crystal & symmetry & functional & maximum local spin moment [Bohr magnetons] \\
\hline
LiMgFeO$_{3}$ & No. 5 & mBEEF & 4.057 \\
BiMnSe$_{3}$ & No. 11 & HISS & 4.066 \\